Calculated properties

PET-OMAD-S (machine-learned potential) predicts that Ru2Pt (space group P-3m1) has a shear modulus (Hill average) of 155.6 GPa, a Young's modulus (Hill average) of 397.1 GPa, an elastic constant C11 of 555.5 GPa, an elastic constant C12 of 206.3 GPa, an elastic constant C13 of 153.9 GPa and an elastic constant C33 of 529.6 GPa.